We ran r2SCAN on an In atom (neighbours O at 2.05, 2.09, 2.13, 2.16 and 2.18 Å; nearest metal Zn at 2.94 Å; 4.96 Å from the defect) at an O vacancy with one H 3.4 Å away (charge 0; as H on metal; the missing O was bonded to 2 Ga and 1 Zn; the metals nearest to the vacant site are Ga at 1.3 Å, Ga at 2.0 Å, Zn at 2.6 Å, Zn at 3.1 Å and Zn at 3.4 Å) in amorphous In-Ga-Zn oxide (In:Ga:Zn = 1:1:2) (remark: a learned potential made the glass; this form is never the stable one in HSE06) and found that its net s spin on the atom (in its PAW sphere) is 0.003 electrons, its net p spin on the atom (in its PAW sphere) is 0.002 electrons and its net d spin on the atom (in its PAW sphere) is 0.001 electrons. We ran r2SCAN on a Ga atom (neighbours O at 1.88, 1.91, 1.96, 2.01 and 2.04 Å; nearest metal Ga at 2.86 Å; 4.31 Å from the defect) at an O vacancy (charge +1; the missing O was bonded to 2 Ga and 1 Zn; nearest metals Ga at 1.8 Å, Zn at 1.9 Å, Ga at 2.2 Å, Ga at 2.7 Å and Zn at 3.3 Å) in amorphous ternary oxide containing gallium and zinc in a mole ratio of 2 to 1 (remark: a learned potential made the glass; this form is never the stable one in HSE06) and found that its net s spin on the atom (in its PAW sphere) is 0.005 electrons, its net p spin on the atom (in its PAW sphere) is 0.004 electrons and its net d spin on the atom (in its PAW sphere) is 0.001 electrons. We ran HSE06 on r²SCAN geometries on a Ga atom (neighbours O at 1.84, 1.84 and 1.87 Å; H at 1.62 Å; nearest metal Ga at 3.01 Å; 1.62 Å from the defect) at an O vacancy holding one H (charge 0; as H on metal; the missing O was bonded to 1 In, 1 Ga and 2 Zn; nearest metals Ga at 2.0 Å, In at 2.1 Å, Zn at 2.1 Å, Ga at 2.9 Å and Zn at 3.3 Å) in amorphous InGaZnO₄ cooled from the melt at 3 K/ps (remark: a learned potential made the glass; this form is never the stable one in HSE06) and found that its net s spin on the atom (in its PAW sphere) is 0.007 electrons, its net p spin on the atom (in its PAW sphere) is 0.008 electrons and its net d spin on the atom (in its PAW sphere) is 0.001 electrons. When an H atom (neighbours Ga at 1.66 Å (which has 4 O), In at 2.10 Å (6 O); nearest O at 2.53 and 2.60 Å) at an O vacancy holding one H (charge 0; as H on metal; the missing O was bonded to 2 In and 2 Ga; nearest metals Ga at 1.7 Å, Ga at 2.3 Å, In at 2.4 Å, In at 2.6 Å and Ga at 3.6 Å) in amorphous ternary oxide containing indium and gallium in a mole ratio of 1 to 2 is calculated with r2SCAN (remark: a learned potential made the glass; it may ionize in a larger cell; this form is never the stable one in HSE06), the net s spin on the atom (in its PAW sphere) is 0.002 electrons. We ran r2SCAN on an O atom (neighbours Ga at 1.91 Å (which has 3 O), Zn at 1.93 Å (4 O), Zn at 2.00 Å (4 O), Zn at 2.00 Å (4 O); 3.81 Å from the defect) at an O vacancy holding one H (charge 0; as H on metal; the missing O was bonded to 1 In, 1 Ga and 1 Zn; nearest metals Ga at 2.1 Å, Zn at 2.2 Å, In at 2.2 Å, Zn at 3.3 Å and Zn at 3.5 Å) in amorphous In-Ga-Zn oxide (In:Ga:Zn = 1:3:6) (remark: a learned potential made the glass; it may ionize in a larger cell; this form is never the stable one in HSE06) and found that its net s spin on the atom (in its PAW sphere) is 0.008 electrons and its net p spin on the atom (in its PAW sphere) is 0.044 electrons. When a Ga atom (neighbours O at 1.86, 1.87, 1.92 and 1.93 Å; H at 1.74 Å; nearest metal Ga at 2.89 Å; 1.74 Å from the defect) at an O vacancy holding one H (charge 0; as H on metal; the missing O was bonded to 2 Ga and 2 Zn; nearest metals Zn at 1.8 Å, Ga at 1.9 Å, Ga at 2.0 Å, Zn at 2.2 Å and Ga at 3.3 Å) in amorphous Ga-Zn oxide (Ga:Zn = 5:1) is calculated with r2SCAN (remark: a learned potential made the glass; it may ionize in a larger cell; this form is never the stable one in HSE06), the net s spin on the atom (in its PAW sphere) is 0.011 electrons, the net p spin on the atom (in its PAW sphere) is 0.015 electrons and the net d spin on the atom (in its PAW sphere) is 0.005 electrons. We ran LAK on r²SCAN geometries on an O atom (neighbours Zn at 1.88 Å (which has 3 O), Zn at 1.97 Å (4 O), In at 2.00 Å (4 O); 2.32 Å from the defect) at an O vacancy holding one H (charge 0; as H on metal; the missing O was bonded to 2 In and 1 Zn; nearest metals Zn at 1.9 Å, In at 1.9 Å, In at 2.9 Å, In at 2.9 Å and Ga at 3.2 Å) in amorphous oxide with a metal composition of In:Ga:Zn = 4:2:3 (remark: a learned potential made the glass; this form is never the stable one in HSE06) and found that its net s spin on the atom (in its PAW sphere) is 0.002 electrons and its net p spin on the atom (in its PAW sphere) is 0.053 electrons. When an O atom (neighbours Ga at 1.86 Å (which has 4 O), Ga at 1.95 Å (5 O), In at 2.13 Å (4 O); 3.25 Å from the defect) at an O vacancy holding one H (charge 0; as H on metal; the missing O was bonded to 2 In and 2 Ga; nearest metals Ga at 2.0 Å, Ga at 2.0 Å, In at 2.5 Å, In at 2.5 Å and In at 3.5 Å) in amorphous oxide with a metal composition of In:Ga:Zn = 2:3:1 is calculated with LAK on r²SCAN geometries (remark: a learned potential made the glass; this form is never the stable one in HSE06), the net s spin on the atom (in its PAW sphere) is 0.006 electrons and the net p spin on the atom (in its PAW sphere) is 0.048 electrons. We ran HSE06 on r²SCAN geometries on an In atom (neighbours O at 2.16, 2.20, 2.22, 2.23 and 2.26 Å; H at 2.34 Å; nearest metal Zn at 3.14 Å; 1.89 Å from the defect) at an O vacancy holding one H (charge 0; as H on metal; the missing O was bonded to 1 In, 2 Ga and 1 Zn; nearest metals Ga at 1.8 Å, In at 1.9 Å, Zn at 2.6 Å, Ga at 2.6 Å and In at 3.6 Å) in amorphous In-Ga-Zn oxide (In:Ga:Zn = 1:2:1) (remark: a learned potential made the glass; this form is never the stable one in HSE06) and found that its net s spin on the atom (in its PAW sphere) is 0.042 electrons, its net p spin on the atom (in its PAW sphere) is 0.036 electrons and its net d spin on the atom (in its PAW sphere) is 0.012 electrons. We ran LAK on r²SCAN geometries on an O atom (neighbours In at 2.14 Å (which has 3 O), In at 2.18 Å (5 O), In at 2.19 Å (6 O), In at 2.39 Å (6 O); 2.81 Å from the defect) at an O vacancy holding one H (charge 0; as H on metal; the missing O was bonded to 2 In and 2 Ga; nearest metals Ga at 1.9 Å, Ga at 2.1 Å, In at 2.2 Å, In at 2.6 Å and Ga at 3.4 Å) in amorphous ternary oxide containing indium and gallium in a mole ratio of 2 to 1 (remark: a learned potential made the glass; the structure isn't a minimum in HSE06; it may ionize in a larger cell; this form is never the stable one in HSE06) and found that its net s spin on the atom (in its PAW sphere) is 0.010 electrons and its net p spin on the atom (in its PAW sphere) is 0.080 electrons. We ran r2SCAN on an O atom (neighbours Zn at 1.96 Å (which has 4 O), Zn at 1.98 Å (4 O), Zn at 2.01 Å (5 O), In at 2.12 Å (4 O); 3.17 Å from the defect) at an O vacancy with one H 2.0 Å away (charge 0; as H on metal; the missing O was bonded to 2 In and 2 Zn; the metals nearest to the vacant site are Zn at 1.9 Å, In at 2.0 Å, In at 2.2 Å, Zn at 3.0 Å and Zn at 3.3 Å) in amorphous ternary oxide containing indium and zinc in a mole ratio of 1 to 2 (remark: a learned potential made the glass; it may ionize in a larger cell; this form is never the stable one in HSE06) and found that its net s spin on the atom (in its PAW sphere) is 0.005 electrons and its net p spin on the atom (in its PAW sphere) is 0.046 electrons. We ran HSE06 on r²SCAN geometries on an H atom (neighbours Ga at 1.68 Å (which has 4 O), In at 2.02 Å (5 O); nearest O at 2.60 and 2.85 Å) at an O vacancy holding one H (charge 0; as H on metal; the missing O was bonded to 1 In, 1 Ga and 1 Zn; nearest metals In at 1.9 Å, Ga at 1.9 Å, Zn at 2.3 Å, Ga at 3.5 Å and Ga at 3.7 Å) in amorphous In-Ga-Zn oxide (In:Ga:Zn = 1:4:1) (remark: a learned potential made the glass; it may ionize in a larger cell; this form is never the stable one in HSE06) and found that its net s spin on the atom (in its PAW sphere) is 0.012 electrons. When a Zn atom (neighbours O at 1.90, 1.95 and 2.09 Å; nearest metal Zn at 2.82 Å; 1.38 Å from the defect) at an O vacancy with one H 3.6 Å away (charge 0; as H on metal; the missing O was bonded to 1 Ga and 3 Zn; the metals nearest to the vacant site are Zn at 1.4 Å, Ga at 1.8 Å, Ga at 3.2 Å, Zn at 3.4 Å and Ga at 3.6 Å) in amorphous oxide with a metal composition of In:Ga:Zn = 1:3:2 is calculated with HSE06 on r²SCAN geometries (remark: a learned potential made the glass; this form is never the stable one in HSE06), the net s spin on the atom (in its PAW sphere) is 0.034 electrons, the net p spin on the atom (in its PAW sphere) is 0.036 electrons and the net d spin on the atom (in its PAW sphere) is 0.007 electrons. When a Ga atom (neighbours O at 1.85, 1.89, 1.90, 1.91 and 2.12 Å; nearest metal Ga at 2.85 Å; 4.37 Å from the defect) at an O vacancy holding one H (charge 0; as H on metal; the missing O was bonded to 3 Ga; nearest metals Ga at 1.5 Å, Ga at 1.7 Å, Ga at 2.7 Å, Ga at 2.8 Å and Ga at 3.4 Å) in Ga₂O₃ in the amorphous phase is calculated with LAK on r²SCAN geometries (remark: a learned potential made the glass; this form is never the stable one in HSE06), the net s spin on the atom (in its PAW sphere) is 0.003 electrons, the net p spin on the atom (in its PAW sphere) is 0.004 electrons and the net d spin on the atom (in its PAW sphere) is 0.001 electrons. We ran HSE06 on r²SCAN geometries on an H atom (neighbours Zn at 1.62 Å (which has 3 O), Zn at 1.81 Å (4 O), Zn at 1.90 Å (4 O); nearest O at 2.30 and 2.56 Å) at an O vacancy with one H 4.0 Å away (charge 0; as H on metal; the missing O was bonded to 4 Zn; the metals nearest to the vacant site are Zn at 1.7 Å, Zn at 1.9 Å, Zn at 2.0 Å, In at 2.5 Å and Zn at 3.2 Å) in amorphous In-Ga-Zn oxide (In:Ga:Zn = 5:1:6) (remark: a learned potential made the glass; it may ionize in a larger cell; this form is never the stable one in HSE06) and found that its net s spin on the atom (in its PAW sphere) is 0.005 electrons. We ran r2SCAN on an In atom (neighbours O at 2.06 and 2.10 Å; H at 2.04 Å; nearest metal Zn at 3.03 Å; 2.04 Å from the defect) with the most spin in its sphere at an O vacancy holding one H (charge 0; as H on metal; the missing O was bonded to 1 In, 1 Ga and 1 Zn; nearest metals Ga at 1.7 Å, Zn at 1.9 Å, In at 2.5 Å, In at 3.7 Å and In at 3.9 Å) in amorphous oxide with a metal composition of In:Ga:Zn = 2:1:1 (remark: a learned potential made the glass; it may ionize in a larger cell; this form is never the stable one in HSE06) and found that its net s spin on the atom (in its PAW sphere) is 0.223 electrons, its net p spin on the atom (in its PAW sphere) is 0.087 electrons and its net d spin on the atom (in its PAW sphere) is -0.005 electrons.